Simulation summary

monoclinic Mo6Ni3GaN2 (space group P21), neutral nitrogen vacancy (V_{N}), N-rich by DFT-r2SCAN → E_f 1.89 eV
orthorhombic HfZnAsN (space group Pmmn) by DFT-r2SCAN → heat of formation -1.06 eV per atom